First-principles data

a-InGaZnO (In:Ga:Zn = 1:1:4), O atom (bonded to 4 Zn; 2.78 Å from the defect) at an O vacancy holding one H (charge -1; as H on metal; the missing O was bonded to 1 In, 1 Ga and 2 Zn; nearest metals Ga at 1.9 Å, Zn at 2.1 Å, In at 2.4 Å, Zn at 2.6 Å and In at 3.3 Å); HSE06 on r2SCAN geometries (remark: such values missed their lab check; a learned potential made the glass; it may ionize in a larger cell; metals trap two of the electrons, and in HSE06 such forms are almost never as stable as charge +1); ¹⁷O quadrupole coupling C_Q (eQV_zz/h): 2.97 MHz